* SrAgZnGe2 in I-4m2: r²SCAN density of states N(E) averaged over approximately EF ± 0.2 eV 0.211 states/eV per atom
* TaAl2 in P6/mmm: TM cell volume per atom 15.9 A^3/atom
* ZrNbSn in I4/mmm, +3% biaxial (110) strain at constant perpendicular cell length: r2SCAN+D3(BJ)-ATM density of states N(E) averaged over approximately EF ± 0.2 eV 0.553 states/eV per atom, ΔE vs. the undeformed cell 38.42 meV/atom, average in-plane normal stress (+ tensile, − compressive) 9.049 GPa
* CsHgBiBr3Cl3 in P1: MACE-MPA-0 (machine-learned potential) E_form -1.17 eV atom⁻¹